YInF6 in Fm-3m by DFT (PBEsol) → modulus of rigidity (Hill average) 32.32 GPa, isotropic Young's modulus in the Voigt–Reuss–Hill (VRH) scheme 85.98 GPa, C11 216.1 GPa, C12 18.37 GPa, C44 11.70 GPa